First-principles data

| formula | symmetry | method | result | measured |
|---|---|---|---|---|
| GaS | Pnnm | r²SCAN | density 3.73 g/cm³; energy above competing phases 54 meV/atom; cohesive energy 3.62 eV/atom | GaS (hexagonal, P63/mmc): density 3.75 g/cm³ |
| SiTe3Tl | R-3 | r²SCAN | density 6.12 g/cm³; energy above competing phases 95 meV/atom; cohesive energy 2.83 eV/atom | - |
| Sn5Te4Se | I4/m | r2SCAN+rVV10 | density 6.39 g/cm³; energy above competing phases 21 meV/atom; cohesive energy 3.31 eV/atom; states at Fermi level 0.01 per eV per atom | - |
| In2OSc6 | Fm-3m | r²SCAN | density 4.73 g/cm³; energy above competing phases 24 meV/atom; cohesive energy 4.58 eV/atom; states at Fermi level 0.72 per eV per atom | - |